orthorhombic SnGeSi8C10 (C222) by PET-OMat-S (machine-learned potential) → Hill shear modulus 163.5 GPa, VRH-averaged elastic modulus E 381.8 GPa, highest Γ-point phonon frequency of the simulation cell 880.3 cm-1, formation energy referenced to the I-4m2 phases of SnSi4C5 and GeSi4C5 4.173 meV/atom
monoclinic Ge2NPO (Cc) by MACE-MPA-0 (machine-learned potential) → Hill shear modulus 31.24 GPa, VRH-averaged elastic modulus E 77.67 GPa, polycrystalline Poisson's ratio ν (Hill average) 0.243, longitudinal sound velocity vl (polycrystalline) 4.789 km/s, vt (polycrystal) 2.789 km/s, Debye characteristic temperature from elastic data 357.9 K
rhombohedral In3Ga2P2As3 (R3m) by SevenNet-l3i5 (machine-learned potential) → Hill shear modulus 28.87 GPa, VRH-averaged elastic modulus E 73.99 GPa, stiffness matrix element C11 98.63 GPa, stiffness matrix element C12 36.29 GPa, stiffness matrix element C13 33.45 GPa, stiffness matrix element C33 104.4 GPa
Hf3Zr2C5 (R-3m) by PET-OMAD-S (machine-learned potential) → Hill shear modulus 153.9 GPa, VRH-averaged elastic modulus E 376.1 GPa, stiffness matrix element C11 421.4 GPa, stiffness matrix element C12 113.5 GPa, stiffness matrix element C13 140.0 GPa, stiffness matrix element C33 395.9 GPa
zinc-blende SiGe (F-43m) by GFN1-xTB (tight binding) → Hill shear modulus 38.88 GPa, VRH-averaged elastic modulus E 99.70 GPa, stiffness matrix element C11 114.1 GPa, stiffness matrix element C12 57.39 GPa, stiffness matrix element C44 48.05 GPa
triclinic ZrTiSi2O8 (P1) by PBEsol → Hill shear modulus 15.22 GPa, VRH-averaged elastic modulus E 31.66 GPa, polycrystalline Poisson's ratio ν (Hill average) 0.040, longitudinal sound velocity vl (polycrystalline) 3.602 km/s, vt (polycrystal) 2.493 km/s, Debye characteristic temperature from elastic data 306.5 K
zinc-blende GaAs (F-43m) by PBEsol → Hill shear modulus 42.93 GPa, VRH-averaged elastic modulus E 106.7 GPa, stiffness matrix element C11 109.0 GPa, stiffness matrix element C12 49.39 GPa, stiffness matrix element C44 54.81 GPa, polycrystalline Poisson's ratio ν (Hill average) 0.243; vs observed: shear modulus 46.6 GPa, Young's modulus 119 GPa (single crystal), C11 119 GPa (300 K), C12 53.8 GPa (zincblende, 300 K, recommended value), C44 59.2 GPa (cubic, single crystal), Poisson's ratio 0.29 (sphalerite)
orthorhombic Mg3Cd2Be3S8 (Cmm2) by PET-OMat-S (machine-learned potential) → Hill shear modulus 27.74 GPa, VRH-averaged elastic modulus E 72.90 GPa, highest Γ-point phonon frequency of the simulation cell 533.2 cm-1, polycrystalline Poisson's ratio ν (Hill average) 0.314, longitudinal sound velocity vl (polycrystalline) 5.850 km/s, vt (polycrystal) 3.045 km/s
Mg3CdH2F6 (C2/m) by SevenNet-0 (machine-learned potential) → Hill shear modulus 22.39 GPa, VRH-averaged elastic modulus E 54.62 GPa, highest Γ-point phonon frequency of the simulation cell 1379 cm-1, polycrystalline Poisson's ratio ν (Hill average) 0.220, longitudinal sound velocity vl (polycrystalline) 4.441 km/s, vt (polycrystal) 2.662 km/s
Hf3ZrN4 (R-3m) by PET-MAD-S 1.6 (machine-learned potential) → Hill shear modulus 130.5 GPa, VRH-averaged elastic modulus E 327.4 GPa, stiffness matrix element C11 386.5 GPa, stiffness matrix element C12 118.6 GPa, stiffness matrix element C13 161.7 GPa, stiffness matrix element C33 343.3 GPa
monoclinic In3As2Sb (Cm) by PBE → Hill shear modulus 22.22 GPa, VRH-averaged elastic modulus E 56.95 GPa, polycrystalline Poisson's ratio ν (Hill average) 0.281, empirically predicted hardness HV 3.355 GPa
GaAl5N6 (P31m) by PBEsol → Hill shear modulus 117.5 GPa, VRH-averaged elastic modulus E 294.8 GPa, stiffness matrix element C11 374.2 GPa, stiffness matrix element C12 135.4 GPa